We ran r2SCAN on an O atom (bonded to 3 In at 2.08 to 2.13 Å) in amorphous indium gallium zinc oxide with an atomic ratio of In:Ga:Zn = 4:1:1 (melt-quench model no. 7, without defects) (remark: such values missed their lab check; a learned potential made the glass) and found that its ¹⁷O quadrupolar coupling constant C_Q is 5.86 MHz and its electric-field-gradient (EFG) asymmetry η is 0.83.

When the etch step (*Si)(*SiH)2SiH + F2(g) → (*Si)(*SiH)SiHF + *SiHF (F2 breaking the Si-Si chain bond) on slab of Si(110) whose top-layer atoms are each capped with one H (simulation cell of 1.25 nm²) is calculated with rev-vdW-DF2//r²SCAN+rVV10 (remark: not checked against measurements; the molecule's second half may instead land elsewhere or escape), the relative energy of the product (separated reactants = 0) is -6.50 eV.

When SiH₄(ads) → SiH₃(ads) + H(ads) on TaSi₂(10-12) (Si termination, Ta precoverage 17.7 nm⁻²) (in-plane cell area 1.53 nm²) is calculated with rev-vdW-DF2 (remark: this method missed its lab check on clean surfaces' barriers; an adsorbed state may be short-lived; it may split as it lands; the layer has a lower arrangement that the search missed), the forward barrier Ea,fwd, referenced to the adsorbed reactant is 0.08 eV.

We ran PBEsol on the band of the Si-O stretch of OH bonded to Si (2 modes per cell) at the reacting site before the step Hf-O-H* + SiCl4 → Hf-O-SiCl3* + HCl (earlier: HfCl4 binds at O-H and loses Cl as HCl, then H2O replaces the grafted group's Cl with OH, releasing HCl (three times)) on α-cristobalite SiO2(101) with 4.9 single silanols per nm² (1.6 nm² cell) (remark: not checked against measurements; rough, from few k-points) and found that its IR intensity per cell summed over both in-plane directions is 180 km/mol.

We ran ωB97M-V//r²SCAN+rVV10 on the reaction Sn* + 4 F* + Hacnac(g) → Sn vacancy + SnF3(acnac)(g) + HF(g) (acnac = 4-iminopent-2-en-2-olate) at a top Sn atom (originally bonded to 5 O and 1 F) on SnO₂(110) (rutile, fluorinated, F coverage 9.3 nm⁻²) (surface area of 1.29 nm² per cell) (remark: r2SCAN+rVV10 missed its lab check on which materials etch; sensitive to the slab's thickness) and found that its overall reaction energy per removed atom is 5.28 eV.

When an O vacancy with added N near the interface of amorphous HfO2 on amorphous InGa3Zn2O8 (0.1 Å into the amorphous HfO2 from interface 2) is calculated with TASK (remark: one site in one model; a metastable level in HSE06; the defect moves or rebonds away from this site; includes a wider rearrangement of the stack; the same calculation in HSE06 missed its lab check), the (+3/+2) charge transition level above the a-InGa₃Zn₂O₈ VBM is 1.55 eV.

When one triplet O2 molecule in glassy La₂Si₂O₇ (guest in the most stable position of one cell, its centre 2.35 Å from the nearest atom of the empty glass, nearest guest–host pair O–O at 2.45 Å) is calculated with r²SCAN+rVV10 (remark: not checked against measurements; a learned potential made the glass; the search can miss sites where the gas takes an electron or reacts), the insertion energy (from the gas phase, negative when bound) is 0.28 eV and the solution-energy zero-point correction ΔE_ZPE is 0.06 eV.

When a Nb atom occupying a Hf lattice site in baddeleyite-type hafnia (energetically preferred configuration in each charge state) is calculated with HSE06 (remark: the supercell may bias an open shell's anisotropy; not checked against measurements), the formation energy shift per percent of tensile biaxial (001) strain, q = -1, at EF = EV is -60 meV/% and the strain derivative of the defect formation energy under uniaxial tension along [100], charge state -1, Fermi level at the VBM is -55 meV/%.

We ran HSE06 (partly with r²SCAN force constants) + T-matrix on Br on C's site in C [Fd-3m] (charge +1) (remark: not checked against measurements; from a small supercell, whose images affect the defect strongly; the force constants are rough) and found that its lowest resonant phonon-scattering frequency, sharp or broad, from the scattering phase shifts is 7.6 THz.

When a pair made of a P atom occupying a N lattice site and a Ga vacancy in wurtzite gallium nitride [P6₃mc, no. 186] (charge -3, Cs symmetry, local vibrational mode: the 2nd highest of 3, in a phonon gap) is calculated with r2SCAN, the mode kinetic energy fraction on the defect P is 0.72, the higher of the kinetic energy distribution (KED) fractions for the 2 gallium atoms 2.23 Å from the defect's phosphorus is 0.16, the fraction of the mode's kinetic energy on a Ga atom 2.23 Å from the defect's P atom (smaller fraction of 2 such atoms) is 0.07 and the vibration angle of the defect's P atom with respect to the c-axis is 72 °.

We ran RPBE on an ordered alloy with B on 1 of 8 Al sites in AlN [P63mc] (wurtzite structure, neutral Al7BN8 cell of symmetry P3m1, in tension along [0001], other stresses relaxed) (remark: the structure may change to another form before the highest stress) and found that its σ_true (tension, ε = 21.6%) is 27.9 GPa.

When the reaction CCCHCHCO* → CCHCHCC* + O* on Rh(100) is calculated with optB88-vdW//rev-vdW-DF2 (remark: not checked against measurements), the reaction energy with each species adsorbed separately is 0.45 eV.